Q: What does r²SCAN give for aluminum diffusing interstitially in tetragonal Ti2N (P4_2/mnm, No. 136)?
A: The magnetic moment of Al at the transition state is 0.0 Bohr magnetons, the V_rel (saddle point) is 13.0 Å³, the nearest aluminum-titanium distance at the transition state is 2.25 angstrom and the nearest aluminum-nitrogen distance at the transition state is 2.47 angstrom.

Task: estimate the transition-state theory on r²SCAN+rVV10 result for the reaction N-H* + Hf(NMe2)4 → N-Hf(NMe2)3* + HNMe2 (Hf(NMe2)4 = tetrakis(dimethylamido)hafnium) at a full inhibitor layer of butanal (bound by butanal → C4H8O*; 0.9 per nm²) on amorphous Si3N4 with 4.3 NH2 and 4.3 NH per nm² (1.16 nm² cell, gas at 10 Pa) (remark: not checked against measurements; its edge-sharing tetrahedra may be unusually reactive; one patch of a glass that a learned potential made; the slab has a lower form; with estimated vibrations).
Answer: log₁₀ of the net reaction rate per surface site (s⁻¹) at 150 °C, side reactions ignored 3.2, log₁₀ of the net reaction rate per surface site (s⁻¹) at 250 °C, side reactions ignored 1.2 and log₁₀ of the net reaction rate per surface site (s⁻¹) at 350 °C, side reactions ignored -0.1

Q: What does rev-vdW-DF2 give for atomic Si adsorbed on Al-terminated Al3Ta(110) (remark: this method missed its lab check)?
A: The formation energy relative to SiH4(g) and H2(g) is 0.38 eV.

Q: What does CCSD(T)//ωB97X-D3(BJ) give for the gas-phase dissociative ionization e⁻ + SnMe(NMe2) → SnMe + NMe2⁺ + 2 e⁻ (remark: not checked against measurements; a ground state's spin is unsure; the ion is taken intact, though it has a lower isomer)?
A: The 0 K thermochemical limit for the reaction is 11.76 eV.

Task: estimate the r²SCAN+rVV10//rev-vdW-DF2 result for PF3 adsorbed on Ir(111) precovered with 5.0 P per nm² (1.61 nm² cell) (remark: the same calculation in rev-vdW-DF2 missed its lab check on clean surfaces; the surface itself rearranges; the layer rearranges into a higher form than its reference, and a lower one may exist; the clean surface's cell may differ in width).
Answer: E_ads − E_ads(clean surface), positive if weaker 0.62 eV

Q: What does LAK on r²SCAN geometries give for an O atom (bonded to 1 In, 1 Ga and 2 Zn at 1.86 to 2.18 Å) in amorphous InGaZnO4 (undefected host, quenched structure no. 3) (remark: such values missed their lab check; a learned potential made the glass)?
A: The NQCC C_Q for ¹⁷O is -1.92 MHz.

Task: estimate the harmonic transition-state theory on optB88-vdW//rev-vdW-DF2 result for scission of surface-bound CH3C into surface-bound CH3 and a carbon adatom on the Co/Si termination of CoSi(100) (remark: the same calculation in rev-vdW-DF2 missed its lab check on barriers).
Answer: log₁₀ of the forward rate constant k_f (s⁻¹) at 200 °C -8.5, log₁₀ of the forward rate constant k_f (s⁻¹) at 300 °C -4.7 and log₁₀ of the forward rate constant k_f (s⁻¹) at 400 °C -2.0

Task: estimate the HSE06 (partly with r²SCAN force constants) + T-matrix and Boltzmann transport result for Ir on Al's site in α-Al2O3 (R-3c) (neutral, 1e20 defects/cm³) (remark: the same calculation in r2SCAN missed its lab check).
Answer: average phonon-defect relaxation rate 1/τ at 2 THz, mass mismatch only 5.1 ns⁻¹, average phonon-defect relaxation rate 1/τ at 3 THz, mass mismatch only 92 ns⁻¹, average phonon-defect relaxation rate 1/τ at 4 THz, mass mismatch only 540 ns⁻¹, average phonon-defect relaxation rate 1/τ at 6 THz, mass mismatch only 80 ns⁻¹, average phonon-defect relaxation rate 1/τ at 8 THz, mass mismatch only 68 ns⁻¹ and average phonon-defect relaxation rate 1/τ at 12 THz, mass mismatch only 42 ns⁻¹

Q: What does r²SCAN-D4//ωB97X-D3(BJ) give for gaseous MnI2 (name: manganese diiodide) (remark: not checked against measurements; probably a little low, as the bonds to iodine come out too short)?
A: The VEA is 1.47 eV and the vertical detachment energy (VDE) of the anion is 1.50 eV.

Q: What does rev-vdW-DF2 give for CHCHC on Ni/Si-terminated NiSi(111) (remark: this method missed its lab check)?
A: The formation energy relative to CH4(g) and H2(g) is 3.38 eV.

Q: What does optB88-vdW//r²SCAN+rVV10 give for the reaction O-H* + RuO4 → O-RuO3(OH)* on hydroxylated w-ZnO(0001) with 5.6 bridging OH nm⁻² (A = 1.08 nm² per cell) (remark: r2SCAN+rVV10 missed its lab check on barriers; a higher saddle may lie on the way; includes a rearrangement of the surface; the path was followed in a higher electronic state; the polar slab has an unscreened field)?
A: The activation energy E_a referenced to the adsorbed state is 0.38 eV.

Q: What does PBEsol on r²SCAN geometries give for Al on V's site in VN (P-6m2) (rich limits set by the pure elements or spontaneous vacancies, ignoring other compounds) (remark: not checked against measurements; a structure wasn't relaxed in its final electronic state)?
A: The dissolution energy of Al from bulk Al (V-rich) is 2.50 eV and the dissolution energy of Al from bulk Al (N-rich) is -0.26 eV.